Simulation summary

With hybrid DFT (HSE06), we obtain for Zr3PoCl7 (#1) a calculated direct gap E_g^dir of 1.20 eV and a calculated band gap including spin-orbit coupling of 1.11 eV.
With DFT (r2SCAN), we obtain for Sc4CoRhCu2 (#166) a single-crystal elastic constant C11 of 170 GPa, a single-crystal elastic constant C12 of 75.9 GPa, a single-crystal elastic constant C13 of 71.6 GPa, a single-crystal elastic constant C33 of 175 GPa, a single-crystal elastic constant C44 of 43.1 GPa and a single-crystal elastic constant C14 of -5.9 GPa.